Calculated properties

We ran harmonic transition-state theory on optB88-vdW//rev-vdW-DF2 on *CH3N(CH3)CH2C(CH2)O → *CH3N(CH2)CH2C(CH2)O + *H over Cu(111) (remark: the same calculation in rev-vdW-DF2 missed its lab check on barriers) and found that its log10 k_f(200 °C) in s⁻¹ is 2.3, its log10 k_f(300 °C) in s⁻¹ is 4.4, its log10 k_f(400 °C) in s⁻¹ is 5.8 and its log10 of the reverse rate constant in s⁻¹ at 300 °C, per site at unit coverages is 10.8.
When an O atom (bonded to 3 In and 1 Ga; 3.12 Å from the defect) at an O vacancy holding one H (charge +1; as H on metal; the missing O was bonded to 2 In and 1 Ga; nearest metals Ga at 1.9 Å, In at 2.0 Å, In at 2.1 Å, Ga at 3.4 Å and In at 3.6 Å) in amorphous indium gallium oxide with an atomic In:Ga ratio of 2:1 is calculated with DFT (r2SCAN) (remark: not checked against measurements; a learned potential made the glass; without the cell's charged background, about 0.2 eV higher per unit of positive charge; with the core hole its sign may differ), the initial-state O 1s binding energy relative to the average for oxygen in the defect-free film is 0.13 eV and the change in the atom's initial-state O 1s binding energy on introducing the defect is 0.03 eV.
When the N_S–V_S complex with the vacancy across the layer in free-standing monolayer 2H-WS2 is calculated with hybrid DFT (HSE06) (remark: a lower bound, as the guest's own compounds aren't counted; not checked against measurements), the defect formation energy in the neutral charge state, W-rich limit, N2 gas as the N reservoir is 1.84 eV and the defect formation energy in the neutral charge state, S-rich limit, N2 gas as the N reservoir is 4.59 eV.
When a surface Hf atom (bonded to 6 O, and to N of the adsorbate; 1.8 Å below the adsorbate-free surface's top heavy atom) beside intact adsorbed BuNH2 on hydroxylated m-HfO2(-111) slab with 2.3 singly coordinated and 2.3 bridge-bonded OH groups per nm² of surface (coverage 0.76 per nm²) is calculated with HSE06 ΔSCF on r2SCAN+rVV10 geometries (remark: its lab check passed, but had no case like this; less sure for a transition metal in a compound), the Hf 4f7/2 relative binding energy (substrate line set to zero) is 0.08 eV.
When substitutional Mn on Mo sites at the (112)[1-10] symmetric tilt grain boundary of C11b-MoSi2 (one solute atom per 0.82 nm²) is calculated with DFT-PBEsol (remark: not checked against measurements), the effect of solute on work of separation, per solute atom, Rice-Wang (positive = cohesion-enhancing, negative = embrittling), ground-state solute site on either fracture surface is -0.59 eV.
We ran a collision-limit estimate on ωB97M-V//PBE0-D3(BJ) on the gas-phase reaction [InPh3]2 → 2 InPh3 (remark: not checked against measurements) and found that its upper-bound log10 k(p→∞) at 200 °C, with k in s⁻¹ is 8.4, its upper-bound log10 k(p→∞) at 300 °C, with k in s⁻¹ is 10.4 and its upper-bound log10 k(p→∞) at 400 °C, with k in s⁻¹ is 11.8.
We ran HSE06 + transition-state theory with a kT/h prefactor on near-interface oxygen vacancy in a-HfO2/a-InGaZnO4 (2.4 Å into the amorphous InGaZnO4 from interface 1, total charge +1, reaction: H in the O vacancy → the vacancy + H on a nearby anion) (remark: one path at one site in one model; not checked against measurements) and found that its common logarithm of the forward rate coefficient in s⁻¹, with zero-point correction, at 125 °C is -1.7 and its common logarithm of the forward rate coefficient in s⁻¹, with zero-point correction, at 400 °C is 4.5.
We ran HSE06 on r2SCAN geometries on a Ga atom (bonded to 4 O; 3.62 Å from the defect) at an O vacancy holding two H (charge 0; as two H on metals; the missing O was bonded to 2 In and 1 Ga; nearest metals Ga at 1.8 Å, In at 2.3 Å, Zn at 2.8 Å, In at 2.9 Å and Zn at 3.5 Å) in a-InGaZnO4 obtained at a quenching rate of 270 K ps⁻¹ (remark: such values missed their lab check; a learned potential made the glass; includes a lasting rearrangement of the glass; the sign means little, as η is near 1) and found that its NQCC C_Q for Ga-71 is 8.9 MHz.